DFT results

ZrGe2 (Cmcm), r2SCAN structure, axes c < a < b
functional: LAK
ballistic conductance per unit area across the (111) plane: 0.341 ×10¹⁵ S/m²

SnTiSb (Fddd), r2SCAN-optimized geometry with lattice parameters a < b < c
functional: r2SCAN with spin–orbit coupling
ballistic conductance per unit area across the (111) plane: 0.361 ×10¹⁵ S/m²

Chevrel phase Mo$_{6}$LuS$_{8}$, r²SCAN geometry
functional: DFT (PBEsol)
ballistic conductance per unit area across the (0001) plane: 0.253 ×10¹⁵ S/m²
ballistic conductance per unit area across the (10$\bar{1}$0) plane: 0.0975 ×10¹⁵ S/m²
ballistic conductance per unit area across the (11$\bar{2}$0) plane: 0.0975 ×10¹⁵ S/m²
ballistic conductance per unit area across the (10$\bar{1}$1) plane: 0.166 ×10¹⁵ S/m²

Cu3Au-type Au$_{3}$Li, r²SCAN geometry
functional: r2SCAN with spin–orbit coupling
ballistic conductance per unit area across the (001) plane: 0.516 ×10¹⁵ S/m²
ballistic conductance per unit area across the (110) plane: 0.554 ×10¹⁵ S/m²
ballistic conductance per unit area across the (111) plane: 0.560 ×10¹⁵ S/m²

Ni$_{4}$HfP$_{2}$ (P4$_{2}$/mnm), r²SCAN geometry
functional: DFT (PBEsol)
ballistic conductance per unit area across the (001) plane: 0.660 ×10¹⁵ S/m²
ballistic conductance per unit area across the (100) plane: 0.599 ×10¹⁵ S/m²
ballistic conductance per unit area across the (110) plane: 0.616 ×10¹⁵ S/m²
ballistic conductance per unit area across the (101) plane: 0.647 ×10¹⁵ S/m²
ballistic conductance per unit area across the (111) plane: 0.636 ×10¹⁵ S/m²

OsTaTe$_{4}$ (Pmn2$_{1}$), r2SCAN-optimized geometry with lattice parameters a < b < c
functional: LAK
remark: without dispersion, so weakly bound layers or chains may lie too far apart
ballistic conductance per unit area across the (001) plane: 0.0380 ×10¹⁵ S/m²
ballistic conductance per unit area across the (100) plane: 0.194 ×10¹⁵ S/m²
ballistic conductance per unit area across the (010) plane: 0.0758 ×10¹⁵ S/m²
ballistic conductance per unit area across the (110) plane: 0.187 ×10¹⁵ S/m²
ballistic conductance per unit area across the (101) plane: 0.188 ×10¹⁵ S/m²
ballistic conductance per unit area across the (011) plane: 0.0651 ×10¹⁵ S/m²

Cu$_{2}$BaP$_{4}$ (Fddd), r2SCAN-optimized geometry with lattice parameters a < b < c
functional: DFT (PBEsol)
ballistic conductance per unit area across the (111) plane: 0.119 ×10¹⁵ S/m²

IrAl$_{3}$ (P6$_{3}$/mmc)
functional: TASK
remark: not checked against measurements; the lattice has imaginary phonons at 295 K in one or more functionals
ballistic conductance per unit area across the (0001) plane: 0.259 ×10¹⁵ S/m²
ballistic conductance per unit area across the (10$\bar{1}$0) plane: 0.202 ×10¹⁵ S/m²
ballistic conductance per unit area across the (11$\bar{2}$0) plane: 0.205 ×10¹⁵ S/m²
ballistic conductance per unit area across the (10$\bar{1}$1) plane: 0.213 ×10¹⁵ S/m²
orientation-averaged ballistic conductance per unit area: 0.221 ×10¹⁵ S/m²

Rh$_{2}$YSi$_{2}$ (I4/mmm), r²SCAN geometry
functional: DFT (r2SCAN)
ballistic conductance per unit area across the (001) plane: 0.586 ×10¹⁵ S/m²
ballistic conductance per unit area across the (100) plane: 0.424 ×10¹⁵ S/m²
ballistic conductance per unit area across the (110) plane: 0.412 ×10¹⁵ S/m²
ballistic conductance per unit area across the (101) plane: 0.447 ×10¹⁵ S/m²
ballistic conductance per unit area across the (111) plane: 0.435 ×10¹⁵ S/m²

RhLi$_{4}$H$_{4}$ (I4/m), r²SCAN geometry
functional: LAK
ballistic conductance per unit area across the (001) plane: 0.422 ×10¹⁵ S/m²
ballistic conductance per unit area across the (100) plane: 0.305 ×10¹⁵ S/m²
ballistic conductance per unit area across the (110) plane: 0.298 ×10¹⁵ S/m²
ballistic conductance per unit area across the (101) plane: 0.416 ×10¹⁵ S/m²
ballistic conductance per unit area across the (111) plane: 0.399 ×10¹⁵ S/m²

Os2B3 (P63/mmc), r2SCAN structure
functional: DFT (r2SCAN)
ballistic conductance per unit area across the (0001) plane: 0.278 ×10¹⁵ S/m²
ballistic conductance per unit area across the (10$\bar{1}$0) plane: 0.489 ×10¹⁵ S/m²
ballistic conductance per unit area across the (11$\bar{2}$0) plane: 0.523 ×10¹⁵ S/m²
ballistic conductance per unit area across the (10$\bar{1}$1) plane: 0.488 ×10¹⁵ S/m²

Ga$_{3}$Pt$_{2}$ (P$\bar{3}$m1), r²SCAN geometry
functional: DFT (PBEsol)
ballistic conductance per unit area across the (0001) plane: 0.329 ×10¹⁵ S/m²
ballistic conductance per unit area across the (10$\bar{1}$0) plane: 0.486 ×10¹⁵ S/m²
ballistic conductance per unit area across the (11$\bar{2}$0) plane: 0.472 ×10¹⁵ S/m²
ballistic conductance per unit area across the (10$\bar{1}$1) plane: 0.451 ×10¹⁵ S/m²

Nb4CoSi (P4/mcc), r2SCAN structure
functional: DFT (PBEsol)
ballistic conductance per unit area across the (001) plane: 0.549 ×10¹⁵ S/m²
ballistic conductance per unit area across the (100) plane: 0.430 ×10¹⁵ S/m²
ballistic conductance per unit area across the (110) plane: 0.431 ×10¹⁵ S/m²
ballistic conductance per unit area across the (101) plane: 0.514 ×10¹⁵ S/m²
ballistic conductance per unit area across the (111) plane: 0.497 ×10¹⁵ S/m²

dinickel silicide (Ni$_{2}$Si) (Pnma)
functional: LAK
remark: not checked against measurements
ballistic conductance per unit area across the (111) plane: 0.651 ×10¹⁵ S/m²
orientation-averaged ballistic conductance per unit area: 0.642 ×10¹⁵ S/m²

Ga$_{2}$PdY (Cmcm), r²SCAN geometry, a < c < b setting
functional: DFT (r2SCAN)
ballistic conductance per unit area across the (111) plane: 0.495 ×10¹⁵ S/m²

Y6Pt13Ga4 (Im-3m), r2SCAN structure
functional: DFT (r2SCAN)
ballistic conductance per unit area across the (001) plane: 0.245 ×10¹⁵ S/m²
ballistic conductance per unit area across the (110) plane: 0.248 ×10¹⁵ S/m²
ballistic conductance per unit area across the (111) plane: 0.252 ×10¹⁵ S/m²

Zr$_{5}$Sb$_{3}$S (P6$_{3}$/mcm), r²SCAN geometry
functional: LAK
ballistic conductance per unit area across the (0001) plane: 0.388 ×10¹⁵ S/m²
ballistic conductance per unit area across the (10$\bar{1}$0) plane: 0.246 ×10¹⁵ S/m²
ballistic conductance per unit area across the (11$\bar{2}$0) plane: 0.250 ×10¹⁵ S/m²
ballistic conductance per unit area across the (10$\bar{1}$1) plane: 0.354 ×10¹⁵ S/m²

YZn12 (I4/mmm), r2SCAN structure
functional: DFT (r2SCAN)
ballistic conductance per unit area across the (001) plane: 0.590 ×10¹⁵ S/m²
ballistic conductance per unit area across the (100) plane: 0.385 ×10¹⁵ S/m²
ballistic conductance per unit area across the (110) plane: 0.405 ×10¹⁵ S/m²
ballistic conductance per unit area across the (101) plane: 0.549 ×10¹⁵ S/m²
ballistic conductance per unit area across the (111) plane: 0.522 ×10¹⁵ S/m²

Ru$_{5}$Mg$_{2}$B$_{4}$ (Pbam), after r2SCAN structural relaxation, unit cell with c < a < b
functional: LAK
ballistic conductance per unit area across the (001) plane: 0.527 ×10¹⁵ S/m²
ballistic conductance per unit area across the (100) plane: 0.265 ×10¹⁵ S/m²
ballistic conductance per unit area across the (010) plane: 0.401 ×10¹⁵ S/m²
ballistic conductance per unit area across the (110) plane: 0.344 ×10¹⁵ S/m²
ballistic conductance per unit area across the (101) plane: 0.512 ×10¹⁵ S/m²
ballistic conductance per unit area across the (011) plane: 0.522 ×10¹⁵ S/m²

Zn$_{3}$Lu (Pnma), geometry optimized at the r²SCAN level, axis convention b < a < c
functional: DFT (PBEsol)
ballistic conductance per unit area across the (111) plane: 0.508 ×10¹⁵ S/m²

Ni$_{2}$CaGe$_{2}$ (I4/mmm), r²SCAN geometry
functional: DFT (r2SCAN)
ballistic conductance per unit area across the (001) plane: 0.632 ×10¹⁵ S/m²
ballistic conductance per unit area across the (100) plane: 0.799 ×10¹⁵ S/m²
ballistic conductance per unit area across the (110) plane: 0.775 ×10¹⁵ S/m²
ballistic conductance per unit area across the (101) plane: 0.801 ×10¹⁵ S/m²
ballistic conductance per unit area across the (111) plane: 0.786 ×10¹⁵ S/m²

CaLiGe$_{2}$ (Pnma), geometry optimized at the r²SCAN level, axis convention b < a < c
functional: DFT (r2SCAN)
ballistic conductance per unit area across the (111) plane: 0.322 ×10¹⁵ S/m²

WHfSi (Pnma), geometry optimized at the r²SCAN level, axis convention b < a < c
functional: hybrid DFT (HSE06)
ballistic conductance per unit area across the (111) plane: 0.304 ×10¹⁵ S/m²

fluorite-type zirconium dihydride, r²SCAN geometry
functional: DFT (r2SCAN)
remark: the lattice has imaginary phonons at 295 K in one or more functionals
ballistic conductance per unit area across the (001) plane: 0.536 ×10¹⁵ S/m²
ballistic conductance per unit area across the (110) plane: 0.557 ×10¹⁵ S/m²
ballistic conductance per unit area across the (111) plane: 0.568 ×10¹⁵ S/m²

CaF2-type Ga$_{2}$Pt
functional: hybrid DFT (HSE06)
remark: not checked against measurements
ballistic conductance per unit area across the (001) plane: 0.942 ×10¹⁵ S/m²
ballistic conductance per unit area across the (110) plane: 0.895 ×10¹⁵ S/m²
ballistic conductance per unit area across the (111) plane: 0.941 ×10¹⁵ S/m²
orientation-averaged ballistic conductance per unit area: 0.925 ×10¹⁵ S/m²

rutile tantalum dioxide, r²SCAN geometry
functional: DFT (PBEsol)
remark: the lattice has imaginary phonons at 295 K in one or more functionals
ballistic conductance per unit area across the (001) plane: 0.936 ×10¹⁵ S/m²
ballistic conductance per unit area across the (100) plane: 0.439 ×10¹⁵ S/m²
ballistic conductance per unit area across the (110) plane: 0.425 ×10¹⁵ S/m²
ballistic conductance per unit area across the (101) plane: 0.868 ×10¹⁵ S/m²
ballistic conductance per unit area across the (111) plane: 0.817 ×10¹⁵ S/m²

Au$_{2}$Y (I4/mmm), r²SCAN geometry
functional: DFT (PBEsol)
ballistic conductance per unit area across the (001) plane: 0.489 ×10¹⁵ S/m²
ballistic conductance per unit area across the (100) plane: 0.446 ×10¹⁵ S/m²
ballistic conductance per unit area across the (110) plane: 0.459 ×10¹⁵ S/m²
ballistic conductance per unit area across the (101) plane: 0.463 ×10¹⁵ S/m²
ballistic conductance per unit area across the (111) plane: 0.464 ×10¹⁵ S/m²

GaCuZr (P6$_{3}$/mmc), r²SCAN geometry
functional: LAK
remark: the lattice has imaginary phonons at 295 K in one or more functionals
ballistic conductance per unit area across the (0001) plane: 0.711 ×10¹⁵ S/m²
ballistic conductance per unit area across the (10$\bar{1}$0) plane: 0.624 ×10¹⁵ S/m²
ballistic conductance per unit area across the (11$\bar{2}$0) plane: 0.643 ×10¹⁵ S/m²
ballistic conductance per unit area across the (10$\bar{1}$1) plane: 0.696 ×10¹⁵ S/m²

Au (Fm-3m)
functional: LAK
remark: not checked against measurements
ballistic conductance per unit area across the (001) plane: 0.870 ×10¹⁵ S/m²
ballistic conductance per unit area across the (110) plane: 0.905 ×10¹⁵ S/m²
ballistic conductance per unit area across the (111) plane: 0.850 ×10¹⁵ S/m²
orientation-averaged ballistic conductance per unit area: 0.882 ×10¹⁵ S/m²

Heusler AlHfCu$_{2}$
functional: TASK
remark: not checked against measurements
ballistic conductance per unit area across the (001) plane: 0.584 ×10¹⁵ S/m²
ballistic conductance per unit area across the (110) plane: 0.625 ×10¹⁵ S/m²
ballistic conductance per unit area across the (111) plane: 0.671 ×10¹⁵ S/m²
orientation-averaged ballistic conductance per unit area: 0.632 ×10¹⁵ S/m²

Li2PtH2 (Immm), r2SCAN structure, axes a < b < c
functional: r2SCAN with spin–orbit coupling
ballistic conductance per unit area across the (001) plane: 0.0620 ×10¹⁵ S/m²
ballistic conductance per unit area across the (100) plane: 0.342 ×10¹⁵ S/m²
ballistic conductance per unit area across the (010) plane: 0.263 ×10¹⁵ S/m²
ballistic conductance per unit area across the (110) plane: 0.359 ×10¹⁵ S/m²
ballistic conductance per unit area across the (101) plane: 0.328 ×10¹⁵ S/m²
ballistic conductance per unit area across the (011) plane: 0.251 ×10¹⁵ S/m²

ZrOsGe (P-62m), r2SCAN structure
functional: DFT (r2SCAN)
ballistic conductance per unit area across the (0001) plane: 0.740 ×10¹⁵ S/m²
ballistic conductance per unit area across the (10$\bar{1}$0) plane: 0.246 ×10¹⁵ S/m²
ballistic conductance per unit area across the (11$\bar{2}$0) plane: 0.246 ×10¹⁵ S/m²
ballistic conductance per unit area across the (10$\bar{1}$1) plane: 0.653 ×10¹⁵ S/m²